Simulation summary

The Li_In defect in ordered In0.5Al0.5P [No. 115] (in the growth that favours it most, with chemical potentials relative to the elements of -1.19 eV for Li and -0.64 eV for In) was studied in r²SCAN with HSE06 band edges + a polaron self-interaction correction (remark: not checked against measurements), where its formation energy (charge -1, Fermi level at VBM) equals 3.02 eV.
Within hybrid DFT (HSE06), the Ta_Si defect in hafnium silicate (HfSiO4) [No. 141] (with the pure elements as reservoirs) (remark: an unsure finite-size correction; a hybrid suits this metal reservoir poorly; not checked against measurements) is found to have a formation energy (charge -5, Fermi level at VBM) of 36.13 eV.
Within r²SCAN with HSE06 band edges, P on Ga's site in Ga7AlAs8 [F-43m] (an ordered alloy, on the 4a site with 4 As neighbours at a mean 2.46 Å, in the growth that favours it most, with chemical potentials relative to the elements of -0.24 eV for P and -0.9 eV for Ga) (remark: not checked against measurements) is found to have a formation energy (charge +2, Fermi level at VBM) of 0.70 eV, a formation energy (charge +1, Fermi level at VBM) of 1.30 eV, a formation energy (charge 0, Fermi level at VBM) of 2.27 eV and a defect formation energy with EF halfway between the VBM and CBM of 2.04 eV.
The Fe_In defect in ordered In0.25Al0.75P [No. 215] (an ordered alloy, in the growth that favours it most, with chemical potentials relative to the elements of -0.14 eV for Fe and 0 eV for In) was studied in r²SCAN with HSE06 band edges (remark: not converged with the cell's size; not checked against measurements), where its formation energy (charge +1, Fermi level at VBM) equals 1.47 eV.
As on Te's site in BiSbTe3 [P2/m] (an ordered alloy, on the 2n site with 1 Sb + 2 Bi neighbours at a mean 3.04 Å, in the growth that favours it most, with chemical potentials relative to the elements of 0 eV for As and -0.2 eV for Te) was studied in r²SCAN+rVV10 with HSE06 band edges + a hydrogenic model with r²SCAN's band mass (remark: an unsure finite-size correction; not checked against measurements), where its formation energy (charge 0, Fermi level at VBM) equals 0.67 eV.
W on Mg's site in MgZnO2 [Pmc21] (an ordered alloy, in the growth that favours it most, with chemical potentials relative to the elements of -0.14 eV for W and -2.66 eV for Mg) was studied in r²SCAN with HSE06 band edges (remark: the host itself is unstable; the chemical potentials are unsure; not checked against measurements), where its formation energy (charge +2, Fermi level at VBM) equals -3.09 eV, its formation energy (charge +1, Fermi level at VBM) equals 0.37 eV, its formation energy (charge 0, Fermi level at VBM) equals 4.21 eV and its defect formation energy with EF halfway between the VBM and CBM equals 0.78 eV.
The Sc_Be defect in wurtzite beryllium oxide [No. 186] (with the pure elements as reservoirs) was studied in hybrid DFT (HSE06) (remark: a hybrid suits this metal reservoir poorly; not checked against measurements), where its formation energy (charge -3, Fermi level at VBM) equals 29.92 eV.
Within r²SCAN+rVV10 with HSE06 band edges, the Mg_Ga defect in ordered Ga0.5Al0.5Sb [No. 115] (an ordered alloy, in the growth that favours it most, with chemical potentials relative to the elements of -0.82 eV for Mg and -0.41 eV for Ga) (remark: not checked against measurements) is found to have a formation energy (charge -1, Fermi level at VBM) of 0.94 eV and a defect formation energy with EF halfway between the VBM and CBM of 0.39 eV.
The Pt_Hf defect in ordered Hf0.5Zr0.5O2 [No. 2] (an ordered alloy, in the growth that favours it most, with chemical potentials relative to the elements of 0 eV for Pt and -9.21 eV for Hf) was studied in r²SCAN with HSE06 band edges (remark: not checked against measurements), where its formation energy (charge -4, Fermi level at VBM) equals 16.38 eV and its defect formation energy with EF halfway between the VBM and CBM equals 1.43 eV.
Within r²SCAN+rVV10 with HSE06 band edges, Mn on Cd's site in zinc-blende CdTe [F-43m] (in the growth that favours it most, with chemical potentials relative to the elements of -0.23 eV for Mn and 0 eV for Cd) (remark: not checked against measurements) is found to have a formation energy (charge 0, Fermi level at VBM) of 0.09 eV and a defect formation energy with EF halfway between the VBM and CBM of 0.09 eV.
The Zr_Al defect in ordered AlSb0.125As0.875 [No. 216] (an ordered alloy, on the 16e site with 4 As neighbours at a mean 2.48 Å, in the growth that favours it most, with chemical potentials relative to the elements of -1.6 eV for Zr and -0.17 eV for Al) was studied in r²SCAN with HSE06 band edges (remark: not checked against measurements), where its formation energy (charge +1, Fermi level at VBM) equals 1.11 eV, its formation energy (charge -1, Fermi level at VBM) equals 4.30 eV and its defect formation energy with EF halfway between the VBM and CBM equals 1.93 eV.